Computed values

Task: estimate the PBEsol result for ordered CdS$_{0.25}$Se$_{0.5}$Te$_{0.25}$ [Amm2].
Answer: volume per atom 28.7 Å³ per atom

Q: What does PBEsol+DMFT give for B2 Hf1 Ru2 [I4/mmm]?
A: The largest screened d-shell local moment in the paramagnetic phase is 0.109 μ_B, the maximum equal-time d-shell moment is 1.518 μ_B and the ratio of the quasiparticle effective mass to the band mass is 1.103.